Simulation summary

Task: estimate the GGA-PBEsol result for L12 TiIr₃ (space group No. 221).
Answer: density of states N(E) averaged over approximately EF ± 0.2 eV 0.679 states/eV per atom, average vF 4.857 10⁵ m/s, modulus of rigidity (Hill average) 187.7 GPa, Young's modulus (Voigt–Reuss–Hill average) 472.8 GPa, elastic stiffness coefficient c11 486.9 GPa and elastic stiffness coefficient c12 248.8 GPa

Q: What does GGA-PBEsol give for rock-salt YS (space group Fm-3m) (+0.8% biaxial strain in the (001) plane)?
A: The density of states N(E) averaged over approximately EF ± 0.2 eV is 0.444 states/eV per atom, the average vF is 8.872 10⁵ m/s, the isotropically averaged Drude plasma energy is 6.881 eV, the basal-plane Drude plasma energy ħω_p is 6.846 eV, the free-carrier plasma energy in the c direction is 6.949 eV and the ρ × λ (directional average) is 9.806 10⁻¹⁶ Ω m².

Task: estimate the r²SCAN result for RuRh (space group No. 164).
Answer: density of states N(E) averaged over approximately EF ± 0.2 eV 0.987 states/eV per atom, average vF 4.671 10⁵ m/s, isotropically averaged Drude plasma energy 7.603 eV, basal-plane Drude plasma energy ħω_p 8.090 eV, free-carrier plasma energy in the c direction 6.521 eV and ρ × λ (directional average) 4.925 10⁻¹⁶ Ω m²

Task: estimate the GGA-PBE result for Ti₃NbN₄ (space group No. 221).
Answer: density of states N(E) averaged over approximately EF ± 0.2 eV 0.443 states/eV per atom

Q: What does r²SCAN give for TaNbMoP₃ (space group No. 156)?
A: The density of states N(E) averaged over approximately EF ± 0.2 eV is 0.383 states/eV per atom, the modulus of rigidity (Hill average) is 133.1 GPa, the Young's modulus (Voigt–Reuss–Hill average) is 329.2 GPa, the elastic stiffness coefficient c11 is 315.5 GPa, the elastic stiffness coefficient c12 is 110.4 GPa and the elastic stiffness coefficient c13 is 157.2 GPa.

Q: What does WC give for TiSi (space group No. 225)?
A: The density of states N(E) averaged over approximately EF ± 0.2 eV is 0.297 states/eV per atom, the average vF is 3.499 10⁵ m/s, the isotropically averaged Drude plasma energy is 2.416 eV and the ρ × λ (directional average) is 35.02 10⁻¹⁶ Ω m².

Task: estimate the r²SCAN result for HfNbSi (space group No. 156) (at the lattice parameters of HfMoSi).
Answer: density of states N(E) averaged over approximately EF ± 0.2 eV 0.525 states/eV per atom and average vF 5.146 10⁵ m/s

Q: What does GGA-PBEsol give for AlB2-type ScB₂?
A: The density of states N(E) averaged over approximately EF ± 0.2 eV is 0.307 states/eV per atom, the average vF is 6.066 10⁵ m/s, the isotropically averaged Drude plasma energy is 5.681 eV, the basal-plane Drude plasma energy ħω_p is 5.816 eV, the free-carrier plasma energy in the c direction is 5.402 eV and the ρ × λ (directional average) is 9.595 10⁻¹⁶ Ω m².

Q: What does r²SCAN give for L12 TaCo3 (space group Pm-3m) (+2% uniaxial strain along [001], other dimensions held)?
A: The density of states N(E) averaged over approximately EF ± 0.2 eV is 0.709 states/eV per atom, the average vF is 2.930 10⁵ m/s, the isotropically averaged Drude plasma energy is 4.342 eV, the basal-plane Drude plasma energy ħω_p is 4.309 eV, the free-carrier plasma energy in the c direction is 4.407 eV and the ρ × λ (directional average) is 11.01 10⁻¹⁶ Ω m².

Q: What does GGA-PBE give for WMoIrAg (space group No. 25)?
A: The density of states N(E) averaged over approximately EF ± 0.2 eV is 0.709 states/eV per atom and the average vF is 3.840 10⁵ m/s.

Q: What does BLYP+SOC give for B11 TiAu?
A: The density of states N(E) averaged over approximately EF ± 0.2 eV is 0.532 states/eV per atom and the average vF is 3.893 10⁵ m/s.

Q: What does WC give for C54 TiSi₂?
A: The density of states N(E) averaged over approximately EF ± 0.2 eV is 0.363 states/eV per atom.

Task: estimate the r2SCAN+SOC result for theta-TaN (space group P-6m2) (+4.5% uniaxial strain along [0001], other dimensions held).
Answer: density of states N(E) averaged over approximately EF ± 0.2 eV 0.019 states/eV per atom, elastic strain energy 53.84 meV atom⁻¹ and longitudinal stress in uniaxial tension (+) or compression (−) 34.12 GPa

Task: estimate the vdW-DF-cx result for HfZrC (space group No. 160).
Answer: density of states N(E) averaged over approximately EF ± 0.2 eV 0.495 states/eV per atom, average vF 3.954 10⁵ m/s, isotropically averaged Drude plasma energy 3.948 eV, basal-plane Drude plasma energy ħω_p 4.210 eV, free-carrier plasma energy in the c direction 3.364 eV and ρ × λ (directional average) 14.65 10⁻¹⁶ Ω m²

Task: estimate the GGA-PBEsol result for Cu3Au-type Ag₃Au (remark: doubtful).
Answer: density of states N(E) averaged over approximately EF ± 0.2 eV 0.315 states/eV per atom and average vF 10.25 10⁵ m/s

Q: What does r2SCAN+SOC give for A15 Zr₃Au?
A: The density of states N(E) averaged over approximately EF ± 0.2 eV is 0.924 states/eV per atom.

Task: estimate the WC result for rock salt ScN.
Answer: density of states N(E) averaged over approximately EF ± 0.2 eV 0.029 states/eV per atom

Task: estimate the GGA-PBEsol result for fluorite-type AuIn₂.
Answer: density of states N(E) averaged over approximately EF ± 0.2 eV 0.347 states/eV per atom, average vF 11.40 10⁵ m/s, isotropically averaged Drude plasma energy 7.386 eV and ρ × λ (directional average) 11.18 10⁻¹⁶ Ω m²

Task: estimate the GGA-PBEsol result for RhAl3 (space group Pm-3m).
Answer: density of states N(E) averaged over approximately EF ± 0.2 eV 0.314 states/eV per atom, modulus of rigidity (Hill average) 52.34 GPa, Young's modulus (Voigt–Reuss–Hill average) 140.4 GPa, elastic stiffness coefficient c11 216.6 GPa, elastic stiffness coefficient c12 112.8 GPa and elastic stiffness coefficient c44 52.63 GPa

Q: What does GGA-PBEsol give for TaMo2CN2 (space group P-6m2)?
A: The density of states N(E) averaged over approximately EF ± 0.2 eV is 0.303 states/eV per atom, the modulus of rigidity (Hill average) is 245.9 GPa, the Young's modulus (Voigt–Reuss–Hill average) is 604.5 GPa, the elastic stiffness coefficient c11 is 682.7 GPa, the elastic stiffness coefficient c12 is 195.8 GPa and the elastic stiffness coefficient c13 is 187.3 GPa.

Task: estimate the r²SCAN result for α-Pt₂Si (+2.25% [100] uniaxial strain).
Answer: density of states N(E) averaged over approximately EF ± 0.2 eV 0.249 states/eV per atom, average vF 10.54 10⁵ m/s, isotropically averaged Drude plasma energy 7.319 eV, ρ × λ (directional average) 10.87 10⁻¹⁶ Ω m², elastic strain energy 4.326 meV atom⁻¹ and longitudinal stress in uniaxial tension (+) or compression (−) 3.780 GPa

Task: estimate the GGA-PBE result for L12 Zr₃Al (at 8 GPa).
Answer: density of states N(E) averaged over approximately EF ± 0.2 eV 0.690 states/eV per atom and average vF 3.576 10⁵ m/s

Q: What does GGA-PBEsol give for ordered In₀.₅Ga₀.₅Sb (space group No. 123)?
A: The density of states N(E) averaged over approximately EF ± 0.2 eV is 0.592 states/eV per atom.

Q: What does GGA-PBEsol give for rock salt CdO (at 8 GPa)?
A: The density of states N(E) averaged over approximately EF ± 0.2 eV is 0.037 states/eV per atom.

Task: estimate the PBE+SOC result for AgAl4 (space group I4/m) (on the lattice of CuAl4).
Answer: density of states N(E) averaged over approximately EF ± 0.2 eV 0.339 states/eV per atom

Task: estimate the r²SCAN result for TiNbCN (space group No. 109).
Answer: density of states N(E) averaged over approximately EF ± 0.2 eV 0.330 states/eV per atom

Q: What does r2SCAN+D4 give for Be (space group P63/mmc) (at 4.5 GPa)?
A: The density of states N(E) averaged over approximately EF ± 0.2 eV is 0.054 states/eV per atom.

Task: estimate the GGA-PBEsol result for VTaC2 (space group P-6m2).
Answer: density of states N(E) averaged over approximately EF ± 0.2 eV 0.559 states/eV per atom, average vF 4.536 10⁵ m/s, isotropically averaged Drude plasma energy 5.474 eV, basal-plane Drude plasma energy ħω_p 4.692 eV, free-carrier plasma energy in the c direction 6.772 eV and ρ × λ (directional average) 8.460 10⁻¹⁶ Ω m²

Q: What does GGA-PBE give for Ta₂Be (space group No. 140)?
A: The density of states N(E) averaged over approximately EF ± 0.2 eV is 0.675 states/eV per atom.

Task: estimate the GGA-PBEsol result for AuAg₂Sn (space group No. 187).
Answer: density of states N(E) averaged over approximately EF ± 0.2 eV 0.286 states/eV per atom, average vF 11.46 10⁵ m/s, modulus of rigidity (Hill average) 14.08 GPa, Young's modulus (Voigt–Reuss–Hill average) 40.34 GPa, elastic stiffness coefficient c11 118.9 GPa and elastic stiffness coefficient c12 90.03 GPa

Q: What does LDA give for Cu3Sn (space group P63/mmc)?
A: The density of states N(E) averaged over approximately EF ± 0.2 eV is 0.248 states/eV per atom.

Task: estimate the GGA-PBEsol result for Pd2CuIn (space group P3m1).
Answer: density of states N(E) averaged over approximately EF ± 0.2 eV 0.475 states/eV per atom, average vF 5.502 10⁵ m/s, modulus of rigidity (Hill average) 39.96 GPa, Young's modulus (Voigt–Reuss–Hill average) 109.4 GPa, elastic stiffness coefficient c11 169.5 GPa and elastic stiffness coefficient c12 116.5 GPa